(11-20) CdZnS2 surface [P3m1], 7.9 Å thin film; PBE0@PBE; computed E_g (direct): 3.951 eV
TaHf5CN5 [P3m1]; DFT-PBEsol; density of electronic states g(E) within roughly 0.4 eV on either side of the Fermi level: 0.284 states/eV per atom
(11-20) ZrWC2 surface [P-6m2], 9.3 Å thin film; DFT-r2SCAN; specific surface energy: 3.4 J/m^2
TiS [P-6m2], (11-20) surface, 8.1 Å film; DFT-PBEsol; specific surface energy: 2.0 J/m^2
Nb2Cr2CN [P4mm], (110) surface, 4.3 Å film; SevenNet-0 (machine-learned potential); specific surface energy: 1.8 J/m^2
AgCu2Sn [Cmcm]; DFT (LDA); computed energy gap: 0.0 eV
(11-20) KHgAs surface [P63/mmc], 4.5 Å thin film; PBE+D3; electron affinity χ: 1.7 eV
Cd2SSe [R-3m], (11-20) surface, 6.0 Å film; DFT-PBE; mean distance to the closest neighbouring atom: 2.727 Å; film thickness measured between the outermost atomic centers: 4.027 Å; minimum nearest-neighbour distance: 2.681 Å